Compound & Case & Theory & Remark & Isotropic ¹¹⁵In hyperfine coupling [MHz] & Principal ¹¹⁵In hyperfine value (smallest in size) [MHz] & Principal ¹¹⁵In hyperfine value (middle in size) [MHz] & Principal ¹¹⁵In hyperfine value (largest in size) [MHz] \\
\hline
amorphous In-Ga-Zn oxide (In:Ga:Zn = 2:3:1) & In atom (neighbours O at 1.99, 2.09, 2.13, 2.32 and 2.36 Å; nearest metal Zn at 3.10 Å; 4.96 Å from the defect) at an O vacancy with one H 2.3 Å away (charge 0; as H on metal; the missing O was bonded to 2 Ga and 1 Zn; the metals nearest to the vacant site are Ga at 1.6 Å, Zn at 2.6 Å, Ga at 2.9 Å, Zn at 3.4 Å and Ga at 3.4 Å) & LAK on r2SCAN geometries & not checked against measurements; a learned potential made the glass; the isotropic part lacks core polarization; this form is never the stable one in HSE06 & 18.1 & 17.8 & 18.2 & 18.5 \\
amorphous In-Ga oxide (In:Ga = 1:2) & In atom (neighbours O at 2.13, 2.13, 2.14, 2.20, 2.21 and 2.31 Å; nearest metal Ga at 3.00 Å; 5.85 Å from the defect) at an O vacancy holding one H (charge 0; as H on metal; the missing O was bonded to 1 In and 2 Ga; nearest metals Ga at 1.8 Å, Ga at 1.9 Å, In at 2.5 Å, In at 3.3 Å and Ga at 3.4 Å) & r²SCAN & not checked against measurements; a learned potential made the glass; this method's Ga and In couplings were 30 to 70% too small in two measured radicals; the isotropic part lacks core polarization; this form is never the stable one in HSE06 & 67.6 & 64.5 & 65.0 & 73.2 \\